Task: estimate the HSE06 result for MgGaAlTe4 in I-4.
Answer: calculated band gap Eg 2.15 eV

Task: estimate the HSE06 result for cubic CdO in Pm-3m.
Answer: calculated band gap Eg 0.00 eV
In the lab, CdO (Fm-3m) shows an optical gap of 2.1 eV (mostly optical gaps, may exceed electronic gap).

Q: What does r²SCAN give for Zr4N3 in C2/m?
A: The calculated band gap Eg is 0.00 eV.

Task: estimate the r2SCAN+U result for monoclinic MoZnCuO5 in C2/m.
Answer: calculated band gap Eg 1.95 eV